Computed values

| Compound | Symmetry | Theory | Lattice constant a [Å] | Lattice constant c [Å] |
|---|---|---|---|---|
| Sn2Ni2Nd | #129 | GGA-PBE | 4.439 | 10.19 |